CuAlSnS4 in Imma, gap: HSE06, wavelength: 589, thickness: 500 by r2SCAN with independent particles and HSE06's gap -> polarization-dependent absorption edge shift 0.12 eV, linear absorption coefficient at a wavelength of 589 nm 4.08 per μm, theoretical maximum solar cell efficiency for a film 500 nm thick 28.1 %, independent-particle electronic dielectric constant 7.50
LaScO3 in Pnma by a learned potential, quasi-harmonic to first order, on a structure that the potential relaxed and DFT didn't -> direction-averaged linear CTE at 300 K (MLIP) 6.6 ×10⁻⁶ K⁻¹, mean α_L (ML potential, 300–1000 K) 7.8 ×10⁻⁶ K⁻¹, MLIP-predicted mode-averaged Gruneisen parameter at T = 300 K 1.34, constant-volume temperature derivative of pressure at 300 K from a machine-learned force field 3.35 MPa/K, α_a(300 K) from a machine-learned interatomic potential 3.5 ×10⁻⁶ K⁻¹, linear thermal expansion coefficient along the b axis at 300 K from a machine-learned potential 8.4 ×10⁻⁶ K⁻¹
Sc4Ni4Ge7 in I4/mmm, (310) surface, no spin by r2SCAN meta-GGA -> specific surface energy 1.52 J/m²
Ni9SiSb2 in P-3m1 by r2SCAN, from the optical spectrum -> Drude plasma energy ħω_p 3.29 eV
CsNb4O5F in P4/mmm by r2SCAN meta-GGA -> v_F (rms) 4.41 10⁵ m/s
Mg2Ga2Se2S3 in P1 by r2SCAN meta-GGA -> theoretical bandgap energy 2.85 eV
Gd3AlO in P4/mbm by r2SCAN meta-GGA -> shear modulus G 38 GPa, Young modulus 98 GPa
delafossite LuAgO2 in R-3m by r2SCAN+rVV10 -> ΔH_f -2.50 eV atom⁻¹
La2Zr2O7 in C2/m by r2SCAN meta-GGA -> r2SCAN high-frequency relative permittivity 3.60
SrSn3Se4 in Pm by Boltzmann equation in r2SCAN+rVV10 -> ⟨Γ/ω⟩ (phonon BTE, r2SCAN, 300 K) 9.41 %
rutile MgF2 by r2SCAN meta-GGA -> net magnetization 0.00 Bohr magnetons per atom
Ba2V3O9 in P2_1 by r2SCAN+U -> highest magnetic moment on any atom 0.72 μB, saturation magnetisation μ_0M_s 0.00 T, energy change from FM to the most stable non-FM ordering -2 meV per magnetic atom